Simulation summary

[transition-state theory on ωB97M-V//r²SCAN+rVV10] a-Si3N4 surface bearing 4.3 NH2 groups and 4.3 NH groups per nm², reaction N-[C3H7Cl2Si]* + HfCl4 → N-HfCl3* + [C3H7Cl2Si]Cl at a full inhibitor layer of trichloro(propyl)silane (bound by Si(nPr)Cl3 + H* → SiC3H7Cl2* + HCl; 2.6 per nm²), less one molecule per cell,, 1.16 nm² cell, gas at 10 Pa (remark: not checked against measurements; its edge-sharing tetrahedra may be unusually reactive; one patch of a glass that a learned potential made; the slab has a lower form; with estimated vibrations): log10 of the rate constant of desorption of the gaseous product in s⁻¹ (250 °C) = 13.0
[transition-state theory on r²SCAN+rVV10] amorphous HfO2 with 6.7 OH per nm², reaction C3H9OSi* + H* → C3H10OSi at a full inhibitor layer of (diethylamino)trimethylsilane (bound by SiMe3(NEt2) + H* → SiC3H9* + C4H11N; 2.5 per nm²), 1.19 nm² cell (remark: this method missed its lab check on layers' densities and losses; one patch of a glass that a learned potential made): log10 of the rate constant of desorption of the gaseous product in s⁻¹ (250 °C) = 10.3